Simulation summary

Task: estimate the PBEsol result for the (100) surface plane of Pt1 Si2 Ti2 (space group P4/mbm, No. 127) (thickness t = 12.4 Å).
Answer: density of states within about 0.2 eV of the Fermi level 0.765 states/eV per atom

Task: estimate the BEEF-vdW result for BaNi2SnSb (space group P4/nmm) (remark: doubtful).
Answer: density of states within about 0.2 eV of the Fermi level 0.619 states/eV per atom

Q: What does HSE06 give for a neutral Si self-interstitial in C1 Ge6 Si5 Sn2 (space group P1, No. 1) (28-atom simulation cell)?
A: The calculated gap between filled and empty levels is 0.000 eV.

Q: What does HSE06 give for B19 TiPd (space group Pmma)?
A: The calculated band gap is 0.00 eV.